Calculated properties

## WTeSe [Pm], nanosheet, 3 layers
r2SCAN+rVV10 results
remark: doubtful
electron work function: 4.79 eV

## NaPdPb [Fmmm]
DFT (PBEsol) results
volume: 21.9 Å^3/atom

## TaNbN2 [Pc]
DFT (PBEsol) results
remark: doubtful
effective mass of electrons: 0.50 m₀

## In₂Ga₅AlSe₈ [P3m1], silicon-for-gallium substitution (site 5 of 5), 1 in 20
r2SCAN+D3(BJ) results
computed maximum gap around the Fermi energy: 0.957 eV
computed energy gap between occupied and unoccupied states: 0.000 eV